Simulation summary

* Ca₃Re₄Ge₄ in I4̄3m, no. 217: r²SCAN shear elastic modulus 48 GPa, elastic modulus 125 GPa